First-principles data

RhGe2 in No. 140, ISPIN = 1 by DFT-r2SCAN → density 8.76 g/cm³, cohesive energy 4.65 eV per atom, DOS(EF) 0.354 per eV per atom
Sm2RhCd in Fm-3m by DFT-PBE → density 8.82 g/cm³, DOS(EF) 0.72 per eV per atom
FeBeCl5 in No. 15 by r²SCAN+U → density 2.51 g/cm³, formation energy with respect to competing phases 69 meV atom⁻¹
VMnLi2O4 in No. 7 by r²SCAN+U → density 4.15 g/cm³
HgZnS4C4N4 in No. 82 by DFT-r2SCAN → density 2.91 g/cm³, formation energy with respect to competing phases 273 meV atom⁻¹, cohesive energy 4.43 eV per atom
AlGaO3 in No. 155 by DFT-r2SCAN → density 5.30 g/cm³, formation energy with respect to competing phases 20 meV atom⁻¹, cohesive energy 5.67 eV per atom
ThNiI in No. 164 by r²SCAN+rVV10 → density 8.17 g/cm³, formation energy with respect to competing phases 11 meV atom⁻¹, cohesive energy 5.13 eV per atom, DOS(EF) 0.69 per eV per atom
MgKP in No. 194 by LAK → density 1.92 g/cm³
SnAg2BaSe4 in No. 23 by DFT-r2SCAN → density 5.71 g/cm³, formation energy with respect to competing phases -33 meV atom⁻¹, cohesive energy 3.52 eV per atom; vs lab value: density = 5.941 g/cm³ (orthorhombic, X-ray density)
V2BS in No. 194 by DFT-PBE → density 5.18 g/cm³, formation energy with respect to competing phases 170 meV atom⁻¹, cohesive energy 5.77 eV per atom, DOS(EF) 0.52 per eV per atom
Ba3Ge15Si8 in Pm-3n by DFT-r2SCAN → density 4.85 g/cm³, formation energy with respect to competing phases 110 meV atom⁻¹, cohesive energy 4.01 eV per atom, DOS(EF) 0.50 per eV per atom
Co5B2P in I4/mcm by DFT-PBE → density 7.88 g/cm³, formation energy with respect to competing phases 62 meV atom⁻¹, cohesive energy 5.49 eV per atom, DOS(EF) 0.78 per eV per atom